{"formula": "low-density amorphous structure of InGaZnO4 at 5.24 grams per cubic centimetre", "case": "O atom (bonded to 1 In, 1 Ga and 1 Zn at 1.82 to 2.11 Å), pristine, quenched model 6", "xc": "HSE06 on r2SCAN geometries", "remark": "such values missed their lab check; a learned potential made the glass", "quadrupole coupling C_Q of ¹⁷O [MHz]": 3.42}